Q: What does GGA-PBEsol give for Ti₂AlN (R3̄m)?
A: The basal-plane resistivity due to electron-phonon scattering at 300 K is 21.60 μΩ-cm, the phonon-induced electrical resistivity in the c direction at 300 K is 20.78 μΩ-cm, the total EPC strength λ is 0.288 and the electron mean free path at 300 K is 8.590 nm.
When Ti2AlN (MAX phase, P63/mmc) is measured, the resistivity is 25 μΩ cm (300 K, residual resistivity ratio 8.5). When Ti2AlN (P63/mmc) is measured, the resistivity is 25 μΩ cm (ceramic).

Task: estimate the r2SCAN meta-GGA result for Ta₄W₅ (P3̄m1).
Answer: basal-plane resistivity due to electron-phonon scattering at 300 K 6.273 μΩ-cm, phonon-induced electrical resistivity in the c direction at 300 K 8.244 μΩ-cm, total EPC strength λ 0.318 and electron mean free path at 300 K 13.23 nm

Q: What does r2SCAN meta-GGA give for CaPdAuGa (R3m)?
A: The basal-plane resistivity due to electron-phonon scattering at 300 K is 12.81 μΩ-cm, the phonon-induced electrical resistivity in the c direction at 300 K is 51.37 μΩ-cm, the total EPC strength λ is 0.596 and the electron mean free path at 300 K is 6.561 nm.

Task: estimate the r2SCAN meta-GGA result for Mg₂NiAu₄ (I4/mmm).
Answer: basal-plane resistivity due to electron-phonon scattering at 300 K 15.26 μΩ-cm, phonon-induced electrical resistivity in the c direction at 300 K 21.93 μΩ-cm, total EPC strength λ 0.225 and electron mean free path at 300 K 14.59 nm

Q: What does GGA-PBEsol give for Pd5CdAs (P4/mmm) (on the lattice of Pd5InAs)?
A: The basal-plane resistivity due to electron-phonon scattering at 300 K is 9.448 μΩ-cm, the phonon-induced electrical resistivity in the c direction at 300 K is 7.796 μΩ-cm, the total EPC strength λ is 0.181 and the electron mean free path at 300 K is 17.60 nm.

Q: What does r2SCAN meta-GGA give for Pd₅Mg (P6̄2m) (on the lattice of Pd5Zn)?
A: The basal-plane resistivity due to electron-phonon scattering at 300 K is 17.23 μΩ-cm, the phonon-induced electrical resistivity in the c direction at 300 K is 23.04 μΩ-cm, the total EPC strength λ is 0.230 and the electron mean free path at 300 K is 8.703 nm.

Q: What does r2SCAN meta-GGA give for Au₆In (P4/mmm)?
A: The basal-plane resistivity due to electron-phonon scattering at 300 K is 14.43 μΩ-cm, the phonon-induced electrical resistivity in the c direction at 300 K is 14.45 μΩ-cm, the total EPC strength λ is 0.503 and the electron mean free path at 300 K is 9.581 nm.

Task: estimate the r2SCAN meta-GGA result for Ti₃GeN₂ (P6₃/mmc).
Answer: basal-plane resistivity due to electron-phonon scattering at 300 K 40.67 μΩ-cm, phonon-induced electrical resistivity in the c direction at 300 K 48.17 μΩ-cm, total EPC strength λ 0.535 and electron mean free path at 300 K 3.733 nm

Task: estimate the r2SCAN meta-GGA result for Hf₃ZrGa₂C₂ (P3m1).
Answer: basal-plane resistivity due to electron-phonon scattering at 300 K 15.29 μΩ-cm, phonon-induced electrical resistivity in the c direction at 300 K 91.62 μΩ-cm, total EPC strength λ 0.301 and electron mean free path at 300 K 9.134 nm

Q: What does GGA-PBEsol give for TiV₂CN₂ (P3̄m1) (remark: doubtful)?
A: The basal-plane resistivity due to electron-phonon scattering at 300 K is 58.15 μΩ-cm, the phonon-induced electrical resistivity in the c direction at 300 K is 53.98 μΩ-cm, the total EPC strength λ is 1.556 and the electron mean free path at 300 K is 1.263 nm.

Task: estimate the r2SCAN meta-GGA result for Zr₂CO (R3̄m) (+1% uniaxial strain along [0001], other dimensions held).
Answer: basal-plane resistivity due to electron-phonon scattering at 300 K 13.42 μΩ-cm, phonon-induced electrical resistivity in the c direction at 300 K 46.74 μΩ-cm, total EPC strength λ 0.478 and electron mean free path at 300 K 7.394 nm

Task: estimate the GGA-PBEsol result for HfNb₃Ti₂N₆ (P3m1) (on the lattice of HfNb3V2N6).
Answer: basal-plane resistivity due to electron-phonon scattering at 300 K 45.08 μΩ-cm, phonon-induced electrical resistivity in the c direction at 300 K 87.28 μΩ-cm, total EPC strength λ 0.430 and electron mean free path at 300 K 4.467 nm

Task: estimate the r2SCAN meta-GGA result for Pd₃AuZn₄ (P4/mmm).
Answer: basal-plane resistivity due to electron-phonon scattering at 300 K 9.471 μΩ-cm, phonon-induced electrical resistivity in the c direction at 300 K 6.723 μΩ-cm, total EPC strength λ 0.359 and electron mean free path at 300 K 16.59 nm

Q: What does r2SCAN meta-GGA give for Y₃AsS₂ (P3̄m1)?
A: The basal-plane resistivity due to electron-phonon scattering at 300 K is 26.21 μΩ-cm, the phonon-induced electrical resistivity in the c direction at 300 K is 26.55 μΩ-cm, the total EPC strength λ is 0.467 and the electron mean free path at 300 K is 6.337 nm.

Task: estimate the GGA-PBEsol result for SrPt₃Al₂ (P6/mmm) (on the lattice of LaPt3Al2).
Answer: basal-plane resistivity due to electron-phonon scattering at 300 K 27.50 μΩ-cm, phonon-induced electrical resistivity in the c direction at 300 K 4.419 μΩ-cm, total EPC strength λ 0.268 and electron mean free path at 300 K 15.24 nm

Task: estimate the r2SCAN meta-GGA result for ZrRuCoP2 (I-4m2).
Answer: basal-plane resistivity due to electron-phonon scattering at 300 K 45.38 μΩ-cm, phonon-induced electrical resistivity in the c direction at 300 K 19.43 μΩ-cm, total EPC strength λ 0.556 and electron mean free path at 300 K 4.283 nm

Q: What does r2SCAN meta-GGA give for Ti₂InSi (P4/mmm)?
A: The basal-plane resistivity due to electron-phonon scattering at 300 K is 25.34 μΩ-cm, the phonon-induced electrical resistivity in the c direction at 300 K is 57.14 μΩ-cm, the total EPC strength λ is 0.384 and the electron mean free path at 300 K is 5.741 nm.

Q: What does r2SCAN meta-GGA give for CuRh₂ (P3̄m1) (on the lattice of IrRh2)?
A: The basal-plane resistivity due to electron-phonon scattering at 300 K is 8.830 μΩ-cm, the phonon-induced electrical resistivity in the c direction at 300 K is 9.604 μΩ-cm, the total EPC strength λ is 0.315 and the electron mean free path at 300 K is 7.429 nm.

Task: estimate the GGA-PBEsol result for L10 InMg.
Answer: basal-plane resistivity due to electron-phonon scattering at 300 K 5.009 μΩ-cm, phonon-induced electrical resistivity in the c direction at 300 K 6.046 μΩ-cm, total EPC strength λ 0.492 and electron mean free path at 300 K 15.07 nm

Task: estimate the r2SCAN meta-GGA result for Cu₂Si (P6̄2m).
Answer: basal-plane resistivity due to electron-phonon scattering at 300 K 15.57 μΩ-cm, phonon-induced electrical resistivity in the c direction at 300 K 17.73 μΩ-cm, total EPC strength λ 0.334 and electron mean free path at 300 K 11.30 nm

Task: estimate the r2SCAN meta-GGA result for IrRh (R3̄m).
Answer: basal-plane resistivity due to electron-phonon scattering at 300 K 5.590 μΩ-cm, phonon-induced electrical resistivity in the c direction at 300 K 5.891 μΩ-cm, total EPC strength λ 0.440 and electron mean free path at 300 K 7.006 nm

Q: What does r2SCAN meta-GGA give for Ca₃IrAl₃Si₂ (P6̄2m)?
A: The basal-plane resistivity due to electron-phonon scattering at 300 K is 45.58 μΩ-cm, the phonon-induced electrical resistivity in the c direction at 300 K is 90.56 μΩ-cm, the total EPC strength λ is 0.693 and the electron mean free path at 300 K is 3.771 nm.

Q: What does GGA-PBEsol give for Ni6AlAs (P4/mmm) (remark: doubtful)?
A: The basal-plane resistivity due to electron-phonon scattering at 300 K is 35.22 μΩ-cm, the phonon-induced electrical resistivity in the c direction at 300 K is 36.07 μΩ-cm, the total EPC strength λ is 0.127 and the electron mean free path at 300 K is 7.790 nm.

Task: estimate the GGA-PBEsol result for In₂AlP₃ (P3̄m1) (-2% biaxial strain in the (0001) plane).
Answer: basal-plane resistivity due to electron-phonon scattering at 300 K 37.87 μΩ-cm, phonon-induced electrical resistivity in the c direction at 300 K 41.34 μΩ-cm, total EPC strength λ 0.982 and electron mean free path at 300 K 3.262 nm